DFT results

TaNbCo [Fmmm] | LDA (VWN) | calculated E$_{g}$: 0.0 eV
Ba1 Ga2 In2 [I4/mmm, no. 139], external pressure of 6 GPa | MS1 | mean atomic volume: 23 Å3/atom